H₃PO₄-mediated aqueous-phase hydrolysis of the Si–N linkage in SiF-NH at one vertex of a cage-like silicon nitride cluster, Si₄(NH)₆, carrying H at its other vertices, 3 further explicit waters, etchant at 1 mol/L, an alternative to the lowest path found, associative path by PBE0-D3(BJ)/SMD//B3LYP-D4 (remark: this method missed its lab check; ωB97M-V's Si-N barriers are far below those from measured etch rates) → overall free-energy barrier ΔG‡ (25 °C, largest climb from the reactants or any earlier minimum) 17.0 kJ/mol
the aqueous cleavage of the Si-Si bond of Si(SiH3)F2-SiH3 (a cluster model of silicon) by HCl, 3 further explicit waters, etchant at 1 mol/L, its parts already together, an alternative to the lowest path found, associative path by DLPNO-CCSD(T)/CBS//B3LYP-D4 plus ωB97M-V/SMD solvation (remark: this method missed its lab check; rough, as a constrained structure stands in for a saddle) → overall free-energy barrier ΔG‡ (25 °C, largest climb from the reactants or any earlier minimum) 130.0 kJ/mol
wet-etch step in which aqueous F⁻ breaks the Ta-O bond of the Ta₂O₅ cluster model TaO(OH)₂-OTaO(OH)₂, 3 further explicit waters, etchant at 1 mol/L, an alternative to the lowest path found, a path on which the metal first binds the new group by PBE0-D3(BJ)/SMD//B3LYP-D4 (remark: this method missed its lab check; the metal has fewer neighbors than in many solids, so may react far more easily than its film; the metal may hold too few waters; ωB97M-V's barriers on metals are below measured ones; forms with a further bridge, which can be much lower, were left out) → overall free-energy barrier ΔG‡ (25 °C, largest climb from the reactants or any earlier minimum) 50.7 kJ/mol
the aqueous cleavage of the Si-N bond of Si(OH)3-NH2 (a cluster model of silicon nitride) by water (helped by acetic acid), 3 further explicit waters, etchant at 1 mol/L, associative path by PBE0-D3(BJ)/SMD//B3LYP-D4 (remark: this method missed its lab check; ωB97M-V's Si-N barriers are far below those from measured etch rates) → overall free-energy barrier ΔG‡ (25 °C, largest climb from the reactants or any earlier minimum) 22.4 kJ/mol, lg(k/s⁻¹) per bond from Eyring theory at 25 °C and c(etchant) = 1 mol/L 8.9
aqueous oxidation of the Si-Si bond of Si(OH)3-SiH3 (a cluster model of silicon) by H2O2 with F⁻, 3 further explicit waters, etchant at 1 mol/L, its parts already together, an alternative to the lowest path found, multistep oxidation by DLPNO-CCSD(T)/CBS//B3LYP-D4 plus ωB97M-V/SMD solvation (remark: this method missed its lab check) → overall free-energy barrier ΔG‡ (25 °C, largest climb from the reactants or any earlier minimum) 73.4 kJ/mol
aqueous cleavage of the Si-O bond of Si(CH2NH2)(OH)2-OSiH3 (a cluster model of a low-k film or a silane's monolayer) by water (helped by H3PO4), 3 further explicit waters, etchant at 1 mol/L, an alternative to the lowest path found, associative path by ωB97M-V/SMD//B3LYP-D4 (remark: this method missed its lab check) → overall free-energy barrier ΔG‡ (25 °C, largest climb from the reactants or any earlier minimum) 55.8 kJ/mol
the aqueous cleavage of the Si-O bond of Si(OH)3-OHf(OH)3 (a cluster model of a silicate of Hf) by HF, 3 further explicit waters, etchant at 1 mol/L, associative path by ωB97M-V/SMD//B3LYP-D4 (remark: this method missed its lab check; the metal has fewer neighbors than in many solids, so may react far more easily than its film; the metal may hold too few waters; forms with a further bridge, which can be much lower, were left out) → overall free-energy barrier ΔG‡ (25 °C, largest climb from the reactants or any earlier minimum) 63.5 kJ/mol, lg(k/s⁻¹) per bond from Eyring theory at 25 °C and c(etchant) = 1 mol/L 1.7
the aqueous cleavage of the Y-O bond of YCl2(H2O)-OY(OH)2(H2O) (a cluster model of Y2O3) by HF, 3 further explicit waters, etchant at 1 mol/L, an alternative to the lowest path found, a path on which the metal first binds the new group by LC-ωPBE-D3(BJ)/SMD//B3LYP-D4 (remark: this method missed its lab check; the metal has fewer neighbors than in many solids, so may react far more easily than its film; the metal may hold too few waters; ωB97M-V's barriers on metals are below measured ones; forms with a further bridge, which can be much lower, were left out) → overall free-energy barrier ΔG‡ (25 °C, largest climb from the reactants or any earlier minimum) 46.2 kJ/mol
HF-mediated Si–N bond cleavage in the Si(OH)₂F-NHSiH₃ cluster model of SiN_x in water, 3 further explicit waters, etchant at 1 mol/L, associative path by ωB97M-V/C-PCM//B3LYP-D4 (remark: this method missed its lab check; ωB97M-V's Si-N barriers are far below those from measured etch rates) → overall free-energy barrier ΔG‡ (25 °C, largest climb from the reactants or any earlier minimum) 51.8 kJ/mol, lg(k/s⁻¹) per bond from Eyring theory at 25 °C and c(etchant) = 1 mol/L 3.7
H₃PO₄-assisted hydrolysis of the Si–O bond in the SiO₂ cluster model Si(OH)₃-OSiF₃ in aqueous solution, 3 further explicit waters, etchant at 1 mol/L, an alternative to the lowest path found, associative path by LC-ωPBE-D3(BJ)/SMD//B3LYP-D4 (remark: this method missed its lab check) → overall free-energy barrier ΔG‡ (25 °C, largest climb from the reactants or any earlier minimum) 82.1 kJ/mol
aqueous cleavage of the Si-As bond of Si(OH)3-AsH2 (a cluster model of arsenic-doped silicon) by water, 3 further explicit waters, in pure water, an alternative to the lowest path found, associative path by ωB97M-V/SMD//B3LYP-D4 (remark: this method missed its lab check) → overall free-energy barrier ΔG‡ (25 °C, largest climb from the reactants or any earlier minimum) 73.3 kJ/mol
aqueous-phase Si–H bond scission by H2O with NH₃ assistance in the Si model cluster Si(SiH₃)₃-H, 3 further explicit waters, etchant at 1 mol/L, associative path by r2SCAN-D4/SMD//B3LYP-D4 (remark: this method missed its lab check) → overall free-energy barrier ΔG‡ (25 °C, largest climb from the reactants or any earlier minimum) 88.4 kJ/mol, lg(k/s⁻¹) per bond from Eyring theory at 25 °C and c(etchant) = 1 mol/L -2.7
aqueous cleavage of the Si-O bond of Si(OH)3-OCH3 (a cluster model of deposited SiO2) by HF, 3 further explicit waters, etchant at 1 mol/L, an alternative to the lowest path found, associative path by r2SCAN-D4/SMD//B3LYP-D4 (remark: this method missed its lab check) → overall free-energy barrier ΔG‡ (25 °C, largest climb from the reactants or any earlier minimum) 69.6 kJ/mol
the aqueous cleavage of the Si-N bond of Si(NH2)3-NH2 (a cluster model of silicon nitride) by water (helped by NH3), 3 further explicit waters, etchant at 1 mol/L, associative path by ωB97M-V/SMD//B3LYP-D4 (remark: this method missed its lab check; ωB97M-V's Si-N barriers are far below those from measured etch rates) → overall free-energy barrier ΔG‡ (25 °C, largest climb from the reactants or any earlier minimum) 70.6 kJ/mol, lg(k/s⁻¹) per bond from Eyring theory at 25 °C and c(etchant) = 1 mol/L 0.4, log k2 (Eyring, per bond, k2 in M⁻¹ s⁻¹, 25 °C, infinite dilution) 0.4
the aqueous cleavage of the V-O bond of VO(OH)2-OVO(OH)2 (a cluster model of V2O5) by H2O2 (keeping its O-O bond), 3 further explicit waters, etchant at 1 mol/L, a path on which the metal first binds the new group by r2SCAN-D4/SMD//B3LYP-D4 (remark: this method missed its lab check; the metal has fewer neighbors than in many solids, so may react far more easily than its film; the metal may hold too few waters; ωB97M-V's barriers on metals are below measured ones; forms with a further bridge, which can be much lower, were left out) → overall free-energy barrier ΔG‡ (25 °C, largest climb from the reactants or any earlier minimum) 56.8 kJ/mol, lg(k/s⁻¹) per bond from Eyring theory at 25 °C and c(etchant) = 1 mol/L 2.9
oxidation by aqueous H₂O₂ of the Si–H bond in SiGe modeled as a SiH(GeH₃)F–H cluster, 3 further explicit waters, etchant at 1 mol/L, multistep oxidation by PBE0-D3(BJ)/SMD//B3LYP-D4 (remark: this method missed its lab check) → overall free-energy barrier ΔG‡ (25 °C, largest climb from the reactants or any earlier minimum) 90.8 kJ/mol, lg(k/s⁻¹) per bond from Eyring theory at 25 °C and c(etchant) = 1 mol/L -3.1
breaking of the silicon-silicon bond in SiH₂(SiH₃)-SiH₃ (a molecular model of silicon) by the H₂F₃⁻ ion in water, 3 further explicit waters, etchant at 1 mol/L, associative path by PBE0-D3(BJ)/SMD//B3LYP-D4 (remark: this method missed its lab check) → overall free-energy barrier ΔG‡ (25 °C, largest climb from the reactants or any earlier minimum) 107.0 kJ/mol, lg(k/s⁻¹) per bond from Eyring theory at 25 °C and c(etchant) = 1 mol/L -6.0
wet chemical oxidation of the Ge-Si bond in SiGe (cluster model GeH₃-SiH₃) by aqueous H₂O₂, 3 further explicit waters, etchant at 1 mol/L, multistep oxidation by LC-ωPBE-D3(BJ)/SMD//B3LYP-D4 (remark: this method missed its lab check; ωB97M-V's barriers for Ge and SiGe are far above those from measured etch rates) → overall free-energy barrier ΔG‡ (25 °C, largest climb from the reactants or any earlier minimum) 157.1 kJ/mol, lg(k/s⁻¹) per bond from Eyring theory at 25 °C and c(etchant) = 1 mol/L -14.7
the aqueous cleavage of the Si-C bond of Si(OSiH3)(OH)2-CH3 (a cluster model of a low-k organosilicate) by acid hydrolysis with H3O⁺, 3 further explicit waters, etchant at 1 mol/L, dissociative path by ωB97M-V/C-PCM//B3LYP-D4 (remark: this method missed its lab check; probably too high, as the hydronium must stay beside the bond) → overall free-energy barrier ΔG‡ (25 °C, largest climb from the reactants or any earlier minimum) 174.2 kJ/mol, lg(k/s⁻¹) per bond from Eyring theory at 25 °C and c(etchant) = 1 mol/L -17.7
the aqueous cleavage of the Si-N bond of Si(NH2)3-NHSiF3 (a cluster model of silicon nitride) by water (helped by H3PO4), 3 further explicit waters, etchant at 1 mol/L, associative path by r2SCAN-D4/SMD//B3LYP-D4 (remark: this method missed its lab check; probably overstates the barrier, as another protonated group would leave first; ωB97M-V's Si-N barriers are far below those from measured etch rates) → overall free-energy barrier ΔG‡ (25 °C, largest climb from the reactants or any earlier minimum, even an off-pathway one) 114.3 kJ/mol, lg(k/s⁻¹) per bond from Eyring theory at 25 °C and c(etchant) = 1 mol/L -7.2
aqueous oxidation of the Si-H bond of Si(OH)-H on an edge of a ten-atom cage cut from silicon and capped with H, as on a (100) face (a cluster model of silicon) by peracetic acid, 3 further explicit waters, etchant at 1 mol/L, an alternative to the lowest path found, one-step oxidation by ωB97M-V/C-PCM//B3LYP-D4 (remark: this method missed its lab check; probably too high, as this functional overestimates saddles with a long O-O bond) → overall free-energy barrier ΔG‡ (25 °C, largest climb from the reactants or any earlier minimum) 127.4 kJ/mol
Si–O bond rupture in Si(OH)₃-OH on reaction with NH₃ in aqueous medium, 3 further explicit waters, etchant at 1 mol/L, an alternative to the lowest path found, associative path by PBE0-D3(BJ)/SMD//B3LYP-D4 (remark: this method missed its lab check) → overall free-energy barrier ΔG‡ (25 °C, largest climb from the reactants or any earlier minimum) 106.7 kJ/mol
the aqueous cleavage of the Si-O bond of Si(OSiH3)2(CH3)-OSiH3 (a cluster model of a low-k organosilicate) by H2SO4, 3 further explicit waters, etchant at 1 mol/L, its parts already together, associative path by PBE0-D3(BJ)/SMD//B3LYP-D4 (remark: this method missed its lab check) → overall free-energy barrier ΔG‡ (25 °C, largest climb from the reactants or any earlier minimum) 88.4 kJ/mol, per-bond log10 TST rate (rate in s⁻¹) for 1 M preassociated etchant at T = 25 °C -2.7
HF₂⁻-mediated Si–O bond scission in the SiO₂ model cluster SiF₃-OSi(OH)F₂ in water, 3 further explicit waters, etchant at 1 mol/L, an alternative to the lowest path found, associative path by PBE0-D3(BJ)/SMD//B3LYP-D4 (remark: this method missed its lab check; rough, as a constrained structure stands in for a saddle) → overall free-energy barrier ΔG‡ (25 °C, largest climb from the reactants or any earlier minimum) 37.2 kJ/mol
the aqueous cleavage of the Si-O bond of Si(OCH2CH3)3-OCH2CH3 by acid hydrolysis with H3O⁺, 3 further explicit waters, etchant at 1 mol/L, associative path by ωB97M-V/SMD//B3LYP-D4 (remark: this method missed its lab check; probably too high, as the hydronium must stay beside the bond) → overall free-energy barrier ΔG‡ (25 °C, largest climb from the reactants or any earlier minimum) 78.6 kJ/mol, lg(k/s⁻¹) per bond from Eyring theory at 25 °C and c(etchant) = 1 mol/L -1.0, log k2 (Eyring, per bond, k2 in M⁻¹ s⁻¹, 25 °C, infinite dilution) -1.0
Si-N bond breaking by F⁻ (aqueous, SiO_xN_y cluster model Si(NHSiH₃)(OSiH₃)(OH)-NHSiH₃), 3 further explicit waters, etchant at 1 mol/L, an alternative to the lowest path found, associative path by ωB97M-V/C-PCM//B3LYP-D4 (remark: this method missed its lab check; ωB97M-V's Si-N barriers are far below those from measured etch rates) → overall free-energy barrier ΔG‡ (25 °C, largest climb from the reactants or any earlier minimum) 66.6 kJ/mol
aqueous cleavage of the Si-O bond of Si(OPO(OH)2)(OSiH3)2-OSiH3 (a cluster model of SiO2) by HF2⁻, 3 further explicit waters, etchant at 1 mol/L, associative path by r2SCAN-D4/SMD//B3LYP-D4 (remark: this method missed its lab check) → overall free-energy barrier ΔG‡ (25 °C, largest climb from the reactants or any earlier minimum) 26.5 kJ/mol, lg(k/s⁻¹) per bond from Eyring theory at 25 °C and c(etchant) = 1 mol/L 8.2
the aqueous cleavage of the Zn-O bond of Zn(OH)(H2O)2-OIn(OH)2(H2O) (a cluster model of an oxide of In, Ga, Zn or Sn, such as IGZO or ITO) by HF2⁻, 3 further explicit waters, etchant at 1 mol/L, a path on which the metal first binds the new group by r2SCAN-D4/SMD//B3LYP-D4 (remark: this method missed its lab check; the metal has fewer neighbors than in many solids, so may react far more easily than its film; the metal may hold too few waters; ωB97M-V's barriers on metals are below measured ones; forms with a further bridge, which can be much lower, were left out) → overall free-energy barrier ΔG‡ (25 °C, largest climb from the reactants or any earlier minimum) 38.6 kJ/mol, lg(k/s⁻¹) per bond from Eyring theory at 25 °C and c(etchant) = 1 mol/L 6.0
Si(OH)₃–OSi(OH)₃ + H2O (aqueous Si–O cleavage, SiO₂ cluster model), 4 further explicit waters, in pure water, an alternative to the lowest path found, associative path by PBE0-D3(BJ)/SMD//B3LYP-D4 (remark: this method missed its lab check) → overall free-energy barrier ΔG‡ (25 °C, largest climb from the reactants or any earlier minimum) 78.9 kJ/mol
oxidation of the Si-Si linkage in Si(SiH₃)F₂-SiH₃ (a molecular model of silicon) in aqueous media with Br₂ as the oxidant, 3 further explicit waters, etchant at 1 mol/L, one-step oxidation by ωB97M-V/SMD//B3LYP-D4 (remark: this method missed its lab check) → overall free-energy barrier ΔG‡ (25 °C, largest climb from the reactants or any earlier minimum) 76.9 kJ/mol, lg(k/s⁻¹) per bond from Eyring theory at 25 °C and c(etchant) = 1 mol/L -0.7, log k2 (Eyring, per bond, k2 in M⁻¹ s⁻¹, 25 °C, infinite dilution) -0.7
the aqueous cleavage of the Si-H bond of SiH(SiH3)2-H (a cluster model of silicon) by F⁻, 2 further explicit waters, etchant at 1 mol/L, associative path by ωB97M-V/SMD//B3LYP-D4 (remark: this method missed its lab check) → overall free-energy barrier ΔG‡ (25 °C, largest climb from the reactants or any earlier minimum) 109.7 kJ/mol, lg(k/s⁻¹) per bond from Eyring theory at 25 °C and c(etchant) = 1 mol/L -6.4, log k2 (Eyring, per bond, k2 in M⁻¹ s⁻¹, 25 °C, infinite dilution) -6.4
the aqueous cleavage of the In-O bond of In(OH)2(H2O)-OIn(OH)2(H2O) (a cluster model of In2O3) by H3PO4, 3 further explicit waters, etchant at 1 mol/L, an alternative to the lowest path found, a path on which the metal first binds the new group by LC-ωPBE-D3(BJ)/SMD//B3LYP-D4 (remark: this method missed its lab check; the metal has fewer neighbors than in many solids, so may react far more easily than its film; the metal may hold too few waters; ωB97M-V's barriers on metals are below measured ones; forms with a further bridge, which can be much lower, were left out) → overall free-energy barrier ΔG‡ (25 °C, largest climb from the reactants or any earlier minimum) 40.0 kJ/mol